Hf1 S4 Sb1, 2D form by HSE06 → density of states N(E) averaged over approximately EF ± 0.4 eV 0.229 states/eV per atom